First-principles data

When Ti2Ta2GeSi in P4mm is calculated with WC, the density of electronic states g(E) within roughly 0.2 eV on either side of the Fermi level is 0.588 states/eV per atom.